Relaxed structures from a DFT study of these cases:
- the reaction Al* + F* + NH3(g) → Al(NH2)* + HF(g) at a top Al atom (originally bonded to 3 F and 3 O) on fluorinated α-Al2O3(0001), with 10.2 F per nm²
- the reaction Al(NH2)* + 2 F* → Al vacancy + AlF2(NH2)(g) at a top Al atom (originally bonded to 3 F and 3 O) on fluorinated α-Al2O3(0001), with 10.2 F per nm²
- the reaction Al* + 3 F* → Al vacancy + AlF3(g) at a top Al atom (originally bonded to 3 F and 3 O) on fluorinated α-Al2O3(0001), with 10.2 F per nm²
- the reaction Al* + 3 F* + NH3(g) → Al vacancy + AlF2(NH2)(g) + HF(g) at a top Al atom (originally bonded to 3 F and 3 O) on fluorinated α-Al2O3(0001), with 10.2 F per nm²
- a top Al atom (originally bonded to 3 F and 3 O) carrying 1 NH2 (the surface has 1 F fewer) on fluorinated α-Al2O3(0001), with 10.2 F per nm²

They can include metastable forms and reference structures, such as a clean host or a free molecule. Learned potentials proposed many of the starting structures, and made any amorphous part.

A slab (Al56F27H2NO70), relaxed in r2SCAN+rVV10 with the first 42 atoms held:
156
Lattice="12.5758 0 0 -6.2879 10.891 0 0 0 30" pbc="T T F"
F 8.126 1.446 6.001
F 3.639 3.002 6.001
F -0.848 4.56 6
F 7.23 6.113 6.001
F 2.74 7.672 6
F -1.755 9.225 6
F 6.331 10.783 6
Al 0.031 0.167 7.603
Al 8.114 1.724 7.604
Al 3.624 3.28 7.603
Al -0.867 4.836 7.604
Al 7.217 6.391 7.604
Al 2.726 7.947 7.604
Al -1.766 9.503 7.603
F 8.436 0.029 8.319
F 3.944 1.584 8.319
F -0.547 3.14 8.318
F 7.538 4.697 8.318
F 3.046 6.253 8.318
F -1.445 7.808 8.318
F 6.639 9.364 8.318
O 11.106 0.622 8.385
O 1.325 1.072 8.357
O 6.614 2.178 8.385
O 9.409 2.628 8.357
O 2.123 3.734 8.385
O 4.918 4.184 8.357
O -2.368 5.29 8.385
O 0.427 5.74 8.357
O 5.716 6.846 8.385
O -4.065 7.295 8.357
O 1.225 8.402 8.385
O 4.02 8.852 8.357
O -3.267 9.957 8.384
O -0.472 10.407 8.357
Al 5.508 1.033 9.221
Al 1.017 2.589 9.221
Al 9.102 4.145 9.221
Al 4.61 5.701 9.221
Al 0.118 7.257 9.221
Al -4.372 8.813 9.221
Al 3.712 10.369 9.221
Al 2.663 0.47 9.542
Al 10.747 2.026 9.542
Al 6.255 3.581 9.543
Al 1.764 5.137 9.542
Al -2.727 6.693 9.543
Al 5.357 8.249 9.543
Al 0.866 9.805 9.543
O 4.289 0.11 10.466
O 6.814 0.525 10.486
O 9.611 0.9 10.467
O -0.203 1.666 10.468
O 2.321 2.082 10.486
O 5.119 2.456 10.465
O 7.883 3.223 10.467
O 10.407 3.638 10.487
O 0.627 4.012 10.467
O 3.39 4.778 10.467
O 5.915 5.194 10.488
O 8.711 5.568 10.468
O -1.101 6.333 10.468
O 1.424 6.749 10.488
O 4.22 7.124 10.467
O 6.984 7.889 10.469
O -3.068 8.304 10.488
O -0.271 8.678 10.467
O 2.493 9.445 10.468
O 5.017 9.861 10.488
O -4.763 10.235 10.466
Al 0.015 0.011 11.295
Al 8.098 1.566 11.295
Al 3.608 3.121 11.295
Al -0.884 4.677 11.295
Al 7.2 6.232 11.297
Al 2.709 7.79 11.296
Al -1.782 9.346 11.296
Al 5.376 1.031 11.822
Al 0.886 2.587 11.82
Al 8.966 4.142 11.822
Al 4.478 5.698 11.82
Al -0.014 7.255 11.821
Al -4.506 8.809 11.821
Al 3.579 10.365 11.82
O 11.154 0.514 12.629
O 1.102 0.93 12.649
O 3.861 1.697 12.642
O 6.666 2.071 12.621
O 9.188 2.486 12.649
O 2.17 3.627 12.63
O 4.694 4.044 12.646
O -2.322 5.182 12.63
O 5.762 6.739 12.63
O 1.272 8.295 12.63
O -3.22 9.849 12.626
O -0.694 10.265 12.648
O 8.358 0.139 12.651
O -0.625 3.251 12.651
O 7.455 4.805 12.655
O 0.204 5.597 12.65
O 2.967 6.364 12.652
O 8.288 7.152 12.652
O -1.524 7.92 12.652
O 3.797 8.709 12.652
O 6.56 9.474 12.653
Al 2.733 0.573 13.576
Al 10.812 2.126 13.577
Al 6.313 3.674 13.588
Al 1.832 5.237 13.578
Al -2.66 6.796 13.578
Al 5.422 8.349 13.581
Al 0.93 9.91 13.583
Al 12.46 0.006 13.89
Al 7.962 1.562 13.887
Al 3.484 3.115 13.891
Al -1.015 4.675 13.888
Al 7.067 6.227 13.89
Al 2.576 7.785 13.89
Al -1.914 9.347 13.891
O 6.861 0.425 14.732
O 2.367 1.979 14.73
O 10.455 3.533 14.735
O 5.96 5.089 14.737
O 1.468 6.644 14.734
O -3.022 8.201 14.733
O 5.062 9.757 14.737
F 9.535 1.016 14.801
O -0.424 1.522 14.761
F 5.052 2.569 14.77
O 7.664 3.077 14.761
F 0.547 4.125 14.81
O 3.168 4.632 14.762
F 8.635 5.679 14.811
O -1.323 6.19 14.761
F 4.143 7.234 14.809
O 6.762 7.745 14.764
F -0.348 8.793 14.806
O 2.271 9.3 14.764
F -4.844 10.348 14.809
O -2.226 10.864 14.754
Al 0.868 2.432 15.508
Al 8.954 3.984 15.512
Al 4.459 5.536 15.518
Al -0.031 7.099 15.515
Al -4.521 8.655 15.513
Al 3.559 10.214 15.511
Al 5.364 0.838 15.573
F 0.871 2.673 17.12
F 8.929 4.225 17.124
F 4.445 5.783 17.128
F -0.047 7.345 17.124
F -4.528 8.92 17.121
F 3.525 10.504 17.115
N 5.339 1.016 17.306
H 4.518 0.933 17.884
H 6.142 1.191 17.888

A slab (Al56F27H2NO70), relaxed in r2SCAN+rVV10 with the first 42 atoms held:
156
Lattice="12.5758 0 0 -6.2879 10.891 0 0 0 30" pbc="T T F"
F 8.126 1.446 6.001
F 3.639 3.002 6.001
F -0.848 4.56 6
F 7.23 6.113 6.001
F 2.74 7.672 6
F -1.755 9.225 6
F 6.331 10.783 6
Al 0.031 0.167 7.603
Al 8.114 1.724 7.604
Al 3.624 3.28 7.603
Al -0.867 4.836 7.604
Al 7.217 6.391 7.604
Al 2.726 7.947 7.604
Al -1.766 9.503 7.603
F 8.436 0.029 8.319
F 3.944 1.584 8.319
F -0.547 3.14 8.318
F 7.538 4.697 8.318
F 3.046 6.253 8.318
F -1.445 7.808 8.318
F 6.639 9.364 8.318
O 11.106 0.622 8.385
O 1.325 1.072 8.357
O 6.614 2.178 8.385
O 9.409 2.628 8.357
O 2.123 3.734 8.385
O 4.918 4.184 8.357
O -2.368 5.29 8.385
O 0.427 5.74 8.357
O 5.716 6.846 8.385
O -4.065 7.295 8.357
O 1.225 8.402 8.385
O 4.02 8.852 8.357
O -3.267 9.957 8.384
O -0.472 10.407 8.357
Al 5.508 1.033 9.221
Al 1.017 2.589 9.221
Al 9.102 4.145 9.221
Al 4.61 5.701 9.221
Al 0.118 7.257 9.221
Al -4.372 8.813 9.221
Al 3.712 10.369 9.221
Al 2.663 0.471 9.545
Al 10.749 2.025 9.54
Al 6.249 3.578 9.546
Al 1.767 5.136 9.545
Al -2.724 6.695 9.536
Al 5.356 8.251 9.539
Al 0.864 9.805 9.543
O 4.286 0.112 10.471
O 6.811 0.527 10.489
O 9.609 0.901 10.465
O -0.203 1.667 10.467
O 2.324 2.078 10.499
O 5.112 2.457 10.479
O 7.881 3.221 10.467
O 10.407 3.636 10.488
O 0.632 4.009 10.469
O 3.394 4.775 10.479
O 5.916 5.194 10.489
O 8.717 5.568 10.459
O -1.099 6.331 10.465
O 1.424 6.748 10.487
O 4.22 7.124 10.464
O 6.983 7.892 10.463
O -3.068 8.304 10.483
O -0.273 8.677 10.464
O 2.491 9.447 10.467
O 5.015 9.861 10.487
O -4.765 10.236 10.464
Al 0.012 0.013 11.294
Al 8.1 1.564 11.293
Al 3.599 3.12 11.339
Al -0.877 4.675 11.293
Al 7.207 6.239 11.28
Al 2.708 7.79 11.293
Al -1.785 9.344 11.293
Al 5.369 1.025 11.83
Al 0.895 2.584 11.831
Al 8.983 4.141 11.805
Al 4.476 5.702 11.817
Al -0.015 7.25 11.818
Al -4.51 8.816 11.816
Al 3.573 10.366 11.819
O 8.346 0.142 12.646
O 11.144 0.516 12.625
O 6.647 2.081 12.633
O 9.173 2.489 12.648
O 2.19 3.611 12.643
O 7.478 4.828 12.625
O -2.319 5.18 12.623
O 0.205 5.59 12.643
O 2.968 6.366 12.649
O 5.761 6.746 12.623
O 8.286 7.158 12.641
O -1.529 7.91 12.646
O 1.268 8.293 12.622
O 3.791 8.709 12.647
O 6.552 9.477 12.646
O -3.226 9.846 12.618
O -0.702 10.255 12.644
O 1.097 0.925 12.653
O 3.89 1.697 12.703
O -0.629 3.246 12.653
O 4.711 4.042 12.668
Al 6.35 3.723 13.499
Al 2.729 0.566 13.597
Al 10.796 2.123 13.573
Al 1.836 5.225 13.568
Al -2.662 6.785 13.572
Al 5.416 8.359 13.572
Al 0.922 9.901 13.576
Al 12.45 0.009 13.888
Al 7.933 1.553 13.895
Al -1.017 4.669 13.886
Al 7.076 6.257 13.874
Al 2.565 7.782 13.886
Al -1.93 9.321 13.882
Al 3.54 3.092 13.998
O 6.841 0.405 14.72
O 2.324 1.966 14.739
O 7.627 3.09 14.744
O 10.436 3.534 14.728
O 5.972 5.1 14.702
O 1.455 6.643 14.719
O -3.038 8.178 14.725
O 5.047 9.76 14.726
F 9.507 1.019 14.804
O -0.455 1.518 14.765
F 0.531 4.121 14.81
O 3.147 4.663 14.755
F 8.628 5.678 14.795
O -1.329 6.182 14.756
F 4.135 7.242 14.82
O 6.754 7.755 14.759
F -0.361 8.778 14.805
O 2.264 9.297 14.757
F -4.862 10.342 14.808
O -2.26 10.805 14.766
N 4.88 2.551 15.429
Al 0.833 2.428 15.513
Al 8.936 3.989 15.498
Al 4.463 5.552 15.479
Al -0.038 7.088 15.517
Al -4.524 8.656 15.516
Al 3.548 10.212 15.512
Al 5.347 0.707 15.624
H 5.682 3.088 15.761
H 4.206 2.671 16.194
F 0.868 2.705 17.118
F 8.861 4.217 17.108
F 4.508 5.664 17.104
F -0.042 7.306 17.128
F -4.55 8.909 17.123
F 3.548 10.482 17.116
F 5.462 0.324 17.215

A slab (Al56F27H2NO70), relaxed in r2SCAN+rVV10 with the first 42 atoms held:
156
Lattice="12.5758 0 0 -6.2879 10.891 0 0 0 30" pbc="T T F"
F 8.126 1.446 6.001
F 3.639 3.002 6.001
F -0.848 4.56 6
F 7.23 6.113 6.001
F 2.74 7.672 6
F -1.755 9.225 6
F 6.331 10.783 6
Al 0.031 0.167 7.603
Al 8.114 1.724 7.604
Al 3.624 3.28 7.603
Al -0.867 4.836 7.604
Al 7.217 6.391 7.604
Al 2.726 7.947 7.604
Al -1.766 9.503 7.603
F 8.436 0.029 8.319
F 3.944 1.584 8.319
F -0.547 3.14 8.318
F 7.538 4.697 8.318
F 3.046 6.253 8.318
F -1.445 7.808 8.318
F 6.639 9.364 8.318
O 11.106 0.622 8.385
O 1.325 1.072 8.357
O 6.614 2.178 8.385
O 9.409 2.628 8.357
O 2.123 3.734 8.385
O 4.918 4.184 8.357
O -2.368 5.29 8.385
O 0.427 5.74 8.357
O 5.716 6.846 8.385
O -4.065 7.295 8.357
O 1.225 8.402 8.385
O 4.02 8.852 8.357
O -3.267 9.957 8.384
O -0.472 10.407 8.357
Al 5.508 1.033 9.221
Al 1.017 2.589 9.221
Al 9.102 4.145 9.221
Al 4.61 5.701 9.221
Al 0.118 7.257 9.221
Al -4.372 8.813 9.221
Al 3.712 10.369 9.221
Al 2.663 0.47 9.542
Al 10.747 2.026 9.542
Al 6.255 3.581 9.543
Al 1.764 5.137 9.543
Al -2.727 6.693 9.543
Al 5.357 8.249 9.543
Al 0.866 9.805 9.543
O 4.289 0.11 10.466
O 6.814 0.525 10.486
O 9.61 0.9 10.467
O -0.203 1.666 10.468
O 2.321 2.082 10.487
O 5.119 2.456 10.465
O 7.883 3.223 10.467
O 10.407 3.638 10.488
O 0.627 4.012 10.467
O 3.39 4.778 10.467
O 5.915 5.194 10.488
O 8.712 5.567 10.468
O -1.101 6.333 10.468
O 1.423 6.749 10.488
O 4.221 7.124 10.467
O 6.984 7.889 10.469
O -3.068 8.304 10.488
O -0.271 8.679 10.467
O 2.493 9.445 10.468
O 5.017 9.861 10.488
O -4.763 10.235 10.466
Al 0.015 0.011 11.295
Al 8.098 1.566 11.295
Al 3.608 3.122 11.296
Al -0.884 4.677 11.295
Al 7.201 6.232 11.297
Al 2.71 7.79 11.295
Al -1.782 9.346 11.296
Al 5.376 1.031 11.822
Al 0.886 2.587 11.821
Al 8.966 4.142 11.822
Al 4.478 5.698 11.82
Al -0.013 7.255 11.821
Al -4.506 8.809 11.82
Al 3.579 10.366 11.82
O 11.153 0.515 12.629
O 1.102 0.929 12.649
O 3.862 1.697 12.642
O 6.665 2.071 12.622
O 9.188 2.486 12.649
O 2.17 3.627 12.63
O 4.694 4.045 12.646
O -2.322 5.183 12.63
O 5.763 6.738 12.63
O 1.272 8.295 12.629
O -3.221 9.849 12.626
O -0.695 10.265 12.648
O 8.357 0.139 12.65
O -0.626 3.252 12.653
O 7.455 4.805 12.656
O 0.204 5.597 12.65
O 2.967 6.364 12.651
O 8.288 7.152 12.651
O -1.524 7.92 12.651
O 3.797 8.709 12.651
O 6.559 9.474 12.653
Al 2.733 0.573 13.575
Al 10.811 2.126 13.578
Al 6.313 3.674 13.589
Al 1.832 5.236 13.578
Al -2.66 6.796 13.577
Al 5.422 8.349 13.581
Al 0.93 9.909 13.582
Al 12.459 0.006 13.889
Al 7.962 1.562 13.888
Al 3.485 3.115 13.892
Al -1.015 4.675 13.889
Al 7.068 6.227 13.891
Al 2.576 7.786 13.889
Al -1.915 9.347 13.891
O 6.861 0.425 14.732
O 2.367 1.978 14.731
O 10.454 3.534 14.735
O 5.96 5.089 14.739
O 1.469 6.644 14.733
O -3.022 8.201 14.733
O 5.062 9.757 14.737
F 9.535 1.015 14.801
O -0.425 1.522 14.762
F 5.052 2.568 14.772
O 7.663 3.077 14.762
F 0.547 4.125 14.812
O 3.169 4.632 14.763
F 8.633 5.68 14.813
O -1.323 6.19 14.762
F 4.143 7.236 14.806
O 6.763 7.744 14.764
F -0.349 8.792 14.805
O 2.271 9.299 14.763
F -4.844 10.348 14.807
O -2.225 10.864 14.753
Al 0.869 2.43 15.509
Al 8.952 3.986 15.511
Al 4.459 5.539 15.517
Al -0.031 7.1 15.514
Al -4.521 8.657 15.511
Al 3.56 10.212 15.512
Al 5.364 0.836 15.573
F 0.873 2.669 17.122
F 8.926 4.221 17.124
F 4.44 5.811 17.123
F -0.044 7.349 17.123
F -4.525 8.934 17.118
F 3.525 10.492 17.117
N 5.339 1.004 17.307
H 4.52 0.903 17.884
H 6.143 1.17 17.891

A slab (Al56F27H2NO70), relaxed in r2SCAN+rVV10 with the first 42 atoms held:
156
Lattice="12.5758 0 0 -6.2879 10.891 0 0 0 30" pbc="T T F"
F 8.126 1.446 6.001
F 3.639 3.002 6.001
F -0.848 4.56 6
F 7.23 6.113 6.001
F 2.74 7.672 6
F -1.755 9.225 6
F 6.331 10.783 6
Al 0.031 0.167 7.603
Al 8.114 1.724 7.604
Al 3.624 3.28 7.603
Al -0.867 4.836 7.604
Al 7.217 6.391 7.604
Al 2.726 7.947 7.604
Al -1.766 9.503 7.603
F 8.436 0.029 8.319
F 3.944 1.584 8.319
F -0.547 3.14 8.318
F 7.538 4.697 8.318
F 3.046 6.253 8.318
F -1.445 7.808 8.318
F 6.639 9.364 8.318
O 11.106 0.622 8.385
O 1.325 1.072 8.357
O 6.614 2.178 8.385
O 9.409 2.628 8.357
O 2.123 3.734 8.385
O 4.918 4.184 8.357
O -2.368 5.29 8.385
O 0.427 5.74 8.357
O 5.716 6.846 8.385
O -4.065 7.295 8.357
O 1.225 8.402 8.385
O 4.02 8.852 8.357
O -3.267 9.957 8.384
O -0.472 10.407 8.357
Al 5.508 1.033 9.221
Al 1.017 2.589 9.221
Al 9.102 4.145 9.221
Al 4.61 5.701 9.221
Al 0.118 7.257 9.221
Al -4.372 8.813 9.221
Al 3.712 10.369 9.221
Al 2.668 0.476 9.543
Al 10.751 2.03 9.536
Al 6.246 3.581 9.547
Al 1.768 5.134 9.547
Al -2.727 6.693 9.539
Al 5.358 8.246 9.541
Al 0.869 9.807 9.537
O 4.297 0.105 10.471
O 6.816 0.518 10.483
O 9.612 0.904 10.466
O -0.205 1.671 10.458
O 2.323 2.083 10.49
O 5.118 2.451 10.477
O 7.875 3.233 10.457
O 10.409 3.65 10.485
O 0.629 4.013 10.474
O 3.385 4.781 10.466
O 5.918 5.194 10.48
O 8.712 5.573 10.479
O -1.108 6.336 10.468
O 1.422 6.755 10.487
O 4.222 7.124 10.468
O 6.992 7.885 10.471
O -3.064 8.301 10.489
O -0.265 8.685 10.472
O 2.498 9.44 10.466
O 5.02 9.861 10.482
O -4.753 10.236 10.465
Al 0.026 0.017 11.276
Al 8.082 1.575 11.278
Al 3.603 3.124 11.336
Al -0.88 4.681 11.299
Al 7.184 6.227 11.305
Al 2.716 7.777 11.303
Al -1.779 9.349 11.284
Al 5.37 1.044 11.849
Al 0.901 2.602 11.834
Al 8.948 4.176 11.81
Al 4.46 5.691 11.828
Al 0.006 7.248 11.81
Al -4.489 8.797 11.818
Al 3.588 10.353 11.797
O 8.379 0.138 12.634
O 11.183 0.497 12.607
O 1.074 0.952 12.643
O 6.688 2.041 12.638
O 9.18 2.527 12.593
O 4.694 4.057 12.621
O 0.196 5.608 12.624
O 5.769 6.734 12.619
O -1.496 7.925 12.645
O 1.286 8.301 12.63
O 3.802 8.708 12.646
O 6.572 9.462 12.622
O -3.193 9.844 12.614
O 3.855 1.667 12.663
O -0.633 3.225 12.661
O 2.188 3.608 12.655
O 7.456 4.805 12.689
O -2.33 5.155 12.691
O 2.957 6.363 12.668
O 8.314 7.135 12.668
O -0.676 10.283 12.7
Al 10.748 2.077 13.438
Al 0.966 9.889 13.534
Al 2.676 0.545 13.561
Al 6.246 3.65 13.635
Al -2.622 6.811 13.572
Al 5.438 8.331 13.561
Al 1.814 5.205 13.659
Al 8.044 1.584 13.873
Al -0.925 4.667 13.908
Al 7.075 6.233 13.899
Al 2.603 7.792 13.904
Al -1.873 9.333 13.875
Al 6.21 10.84 13.873
Al 3.503 3.094 13.967
F 6.99 0.393 14.698
O 9.626 1.176 14.749
F 5.075 2.725 14.719
O 7.636 3.076 14.746
F 0.591 4.282 14.734
O 6.792 7.772 14.727
O -3.003 8.226 14.721
O 5.064 9.725 14.703
F -2.248 10.805 14.727
O 2.451 1.929 14.788
O 10.544 3.477 14.792
O 3.189 4.655 14.779
O 5.984 5.13 14.764
O -1.327 6.193 14.771
O 1.479 6.7 14.753
F 4.157 7.245 14.815
F -0.329 8.833 14.814
O 2.296 9.342 14.78
O -4.831 10.51 14.854
O -0.416 1.415 14.961
F 8.631 5.61 15.018
Al 8.943 3.922 15.419
Al -4.53 8.791 15.446
Al 3.593 10.373 15.365
Al 4.474 5.547 15.523
Al -0.031 7.109 15.515
Al 1.214 1.275 15.789
Al 10.838 2.03 16.167
F 9.333 3.07 16.877
N 10.36 0.301 17.02
F -0.618 2.823 17.12
F 4.475 5.831 17.136
F -0.07 7.384 17.126
F -4.546 8.77 17.089
F 1.276 0.932 17.386
H 4.843 10.769 17.536
H 9.622 0.435 17.708

A slab (Al56F27H2NO70), relaxed in r2SCAN+rVV10 with the first 42 atoms held:
156
Lattice="12.5758 0 0 -6.2879 10.891 0 0 0 30" pbc="T T F"
F 8.126 1.446 6.001
F 3.639 3.002 6.001
F -0.848 4.56 6
F 7.23 6.113 6.001
F 2.74 7.672 6
F -1.755 9.225 6
F 6.331 10.783 6
Al 0.031 0.167 7.603
Al 8.114 1.724 7.604
Al 3.624 3.28 7.603
Al -0.867 4.836 7.604
Al 7.217 6.391 7.604
Al 2.726 7.947 7.604
Al -1.766 9.503 7.603
F 8.436 0.029 8.319
F 3.944 1.584 8.319
F -0.547 3.14 8.318
F 7.538 4.697 8.318
F 3.046 6.253 8.318
F -1.445 7.808 8.318
F 6.639 9.364 8.318
O 11.106 0.622 8.385
O 1.325 1.072 8.357
O 6.614 2.178 8.385
O 9.409 2.628 8.357
O 2.123 3.734 8.385
O 4.918 4.184 8.357
O -2.368 5.29 8.385
O 0.427 5.74 8.357
O 5.716 6.846 8.385
O -4.065 7.295 8.357
O 1.225 8.402 8.385
O 4.02 8.852 8.357
O -3.267 9.957 8.384
O -0.472 10.407 8.357
Al 5.508 1.033 9.221
Al 1.017 2.589 9.221
Al 9.102 4.145 9.221
Al 4.61 5.701 9.221
Al 0.118 7.257 9.221
Al -4.372 8.813 9.221
Al 3.712 10.369 9.221
Al 2.673 0.477 9.54
Al 10.749 2.033 9.534
Al 6.25 3.583 9.548
Al -2.727 6.693 9.54
Al 5.358 8.245 9.537
Al 0.867 9.805 9.54
Al 1.765 5.133 9.551
O 4.299 0.106 10.472
O 6.815 0.521 10.491
O 9.614 0.903 10.467
O -0.203 1.672 10.46
O 2.326 2.084 10.492
O 5.125 2.452 10.48
O 7.877 3.228 10.457
O 10.413 3.643 10.484
O 0.625 4.011 10.483
O 3.385 4.778 10.468
O 5.915 5.197 10.474
O 8.714 5.572 10.474
O -1.108 6.337 10.471
O 1.419 6.751 10.486
O 4.22 7.124 10.466
O 6.988 7.891 10.459
O -3.062 8.308 10.484
O -0.267 8.684 10.477
O 2.496 9.439 10.464
O 5.019 9.86 10.48
O -4.75 10.241 10.463
Al 0.028 0.016 11.261
Al 8.086 1.575 11.286
Al 3.611 3.125 11.332
Al -0.892 4.687 11.316
Al 7.185 6.23 11.3
Al 2.711 7.771 11.295
Al -1.779 9.347 11.288
Al 0.905 2.61 11.832
Al 8.943 4.184 11.816
Al 4.467 5.687 11.829
Al -0.011 7.239 11.824
Al -4.484 8.797 11.807
Al 3.583 10.348 11.79
Al 5.387 1.048 11.851
O 8.38 0.139 12.633
O 11.187 0.499 12.596
O 9.179 2.53 12.598
O 4.702 4.056 12.63
O 0.199 5.598 12.638
O 5.77 6.737 12.614
O 8.306 7.156 12.63
O 1.28 8.295 12.627
O 3.799 8.707 12.643
O 6.579 9.47 12.615
O -3.196 9.849 12.618
O 1.081 0.959 12.654
O 3.872 1.672 12.659
O 6.699 2.05 12.664
O -0.632 3.22 12.681
O 2.192 3.602 12.662
O 7.435 4.804 12.65
O -2.304 5.136 12.674
O 2.956 6.355 12.664
O -1.516 7.911 12.665
O -0.677 10.281 12.704
Al 10.738 2.086 13.388
Al 2.703 0.554 13.541
Al 5.446 8.321 13.543
Al 0.964 9.892 13.523
Al -2.669 6.775 13.621
Al 6.292 3.67 13.667
Al 1.809 5.192 13.661
Al 6.211 10.839 13.845
Al 8.044 1.618 13.901
Al -0.953 4.654 13.944
Al 7.108 6.24 13.89
Al 2.595 7.766 13.888
Al -1.88 9.316 13.879
Al 3.544 3.113 13.954
F 7.008 0.393 14.707
O 9.632 1.097 14.712
F 5.106 2.736 14.73
F 8.704 5.691 14.685
O 6.796 7.783 14.722
O -3.018 8.244 14.747
O 5.08 9.721 14.679
F -2.248 10.801 14.723
O 2.497 1.936 14.784
O 7.717 3.112 14.797
F 0.582 4.259 14.758
O 3.2 4.658 14.781
O 6.003 5.149 14.763
O -1.318 6.192 14.787
O 1.48 6.682 14.751
F 4.161 7.252 14.804
F -0.334 8.832 14.823
O 2.273 9.303 14.778
O -0.431 1.459 14.938
O 10.528 3.467 14.908
O -4.85 10.549 14.884
Al 3.586 10.286 15.336
Al 4.49 5.555 15.522
Al -0.024 7.113 15.514
Al -4.545 8.8 15.458
Al 1.216 1.311 15.713
Al 8.899 4.013 15.73
Al 10.708 1.867 15.995
N 10.485 0.183 16.97
F 9.521 2.691 16.963
F 8.583 5 17.015
F 4.43 5.863 17.129
F -0.017 7.376 17.128
F -4.643 9.008 17.092
F 0.784 1.588 17.285
H 5.014 10.604 17.354
H 9.844 0.313 17.748

A slab (Al56F27H2NO70), relaxed in r2SCAN+rVV10 with the first 42 atoms held:
156
Lattice="12.5758 0 0 -6.2879 10.891 0 0 0 30" pbc="T T F"
F 8.126 1.446 6.001
F 3.639 3.002 6.001
F -0.848 4.56 6
F 7.23 6.113 6.001
F 2.74 7.672 6
F -1.755 9.225 6
F 6.331 10.783 6
Al 0.031 0.167 7.603
Al 8.114 1.724 7.604
Al 3.624 3.28 7.603
Al -0.867 4.836 7.604
Al 7.217 6.391 7.604
Al 2.726 7.947 7.604
Al -1.766 9.503 7.603
F 8.436 0.029 8.319
F 3.944 1.584 8.319
F -0.547 3.14 8.318
F 7.538 4.697 8.318
F 3.046 6.253 8.318
F -1.445 7.808 8.318
F 6.639 9.364 8.318
O 11.106 0.622 8.385
O 1.325 1.072 8.357
O 6.614 2.178 8.385
O 9.409 2.628 8.357
O 2.123 3.734 8.385
O 4.918 4.184 8.357
O -2.368 5.29 8.385
O 0.427 5.74 8.357
O 5.716 6.846 8.385
O -4.065 7.295 8.357
O 1.225 8.402 8.385
O 4.02 8.852 8.357
O -3.267 9.957 8.384
O -0.472 10.407 8.357
Al 5.508 1.033 9.221
Al 1.017 2.589 9.221
Al 9.102 4.145 9.221
Al 4.61 5.701 9.221
Al 0.118 7.257 9.221
Al -4.372 8.813 9.221
Al 3.712 10.369 9.221
Al 2.673 0.477 9.54
Al 10.749 2.033 9.534
Al 6.25 3.583 9.548
Al -2.727 6.693 9.54
Al 5.358 8.244 9.537
Al 0.867 9.806 9.54
Al 1.765 5.133 9.551
O 4.299 0.106 10.472
O 6.815 0.521 10.491
O 9.614 0.903 10.467
O -0.203 1.672 10.461
O 2.326 2.084 10.492
O 5.125 2.452 10.48
O 7.877 3.228 10.457
O 10.413 3.643 10.484
O 0.625 4.011 10.483
O 3.385 4.778 10.468
O 5.915 5.198 10.474
O 8.714 5.572 10.474
O -1.108 6.337 10.47
O 1.419 6.751 10.486
O 4.22 7.124 10.467
O 6.988 7.892 10.459
O -3.062 8.308 10.484
O -0.267 8.684 10.476
O 2.496 9.439 10.464
O 5.019 9.86 10.481
O -4.75 10.241 10.463
Al 0.028 0.016 11.261
Al 8.086 1.575 11.286
Al 3.611 3.126 11.333
Al -0.891 4.687 11.316
Al 7.185 6.231 11.3
Al 2.711 7.771 11.296
Al -1.779 9.347 11.287
Al 0.905 2.609 11.832
Al 8.943 4.184 11.816
Al 4.467 5.687 11.83
Al -0.01 7.239 11.824
Al -4.485 8.797 11.807
Al 3.583 10.348 11.791
Al 5.387 1.048 11.851
O 8.38 0.139 12.633
O 11.187 0.499 12.596
O 9.179 2.53 12.598
O 4.702 4.056 12.63
O 0.2 5.598 12.638
O 5.77 6.738 12.615
O 8.305 7.156 12.63
O 1.28 8.295 12.628
O 3.798 8.707 12.644
O 6.579 9.469 12.616
O -3.196 9.85 12.617
O 1.081 0.959 12.654
O 3.872 1.673 12.659
O 6.699 2.049 12.664
O -0.632 3.22 12.681
O 2.192 3.602 12.662
O 7.435 4.804 12.65
O -2.304 5.136 12.673
O 2.955 6.356 12.665
O -1.516 7.911 12.663
O -0.676 10.281 12.703
Al 10.738 2.086 13.388
Al 2.703 0.554 13.541
Al 5.446 8.321 13.544
Al 0.965 9.892 13.524
Al -2.669 6.775 13.619
Al 6.292 3.67 13.667
Al 1.808 5.193 13.662
Al 6.211 10.839 13.846
Al 8.044 1.618 13.9
Al -0.953 4.653 13.943
Al 7.108 6.24 13.891
Al 2.595 7.766 13.889
Al -1.879 9.316 13.877
Al 3.544 3.113 13.954
F 7.008 0.393 14.706
O 9.632 1.098 14.712
F 5.106 2.735 14.73
F 8.705 5.691 14.685
O 6.797 7.784 14.723
O -3.016 8.243 14.743
O 5.08 9.72 14.681
F -2.249 10.801 14.721
O 2.497 1.935 14.784
O 7.716 3.112 14.797
F 0.582 4.259 14.758
O 3.2 4.658 14.781
O 6.003 5.149 14.764
O -1.318 6.192 14.785
O 1.479 6.683 14.754
F 4.161 7.251 14.804
F -0.333 8.833 14.821
O 2.273 9.304 14.778
O -0.431 1.46 14.937
O 10.528 3.467 14.908
O -4.851 10.548 14.887
Al 3.586 10.286 15.336
Al 4.49 5.555 15.523
Al -0.027 7.114 15.514
Al -4.54 8.798 15.459
Al 1.216 1.312 15.713
Al 8.897 4.013 15.731
Al 10.708 1.868 15.995
N 10.484 0.184 16.97
F 9.52 2.692 16.962
F 8.579 5 17.015
F 4.43 5.862 17.13
F -0.041 7.384 17.128
F -4.607 8.995 17.096
F 0.781 1.588 17.284
H 5.013 10.606 17.355
H 9.843 0.316 17.748
